Calculations on Tl3In2P3S3 (space group Pmm2) with B1WC (remark: doubtful: it includes the strain energy of another functional's geometry) yield an energy of mixing from In5P3S3 and Tl5P3S3 in the Pmm2 structure of 4.999 meV/atom.
With PBEsol+D3(BJ), we obtain for In3Tl2P3S3 (space group Pm) (remark: doubtful: it includes the strain energy of another functional's geometry) an energy of mixing from In5P3S3 and Tl5P3S3 in the Pmm2 structure of 5.298 meV/atom.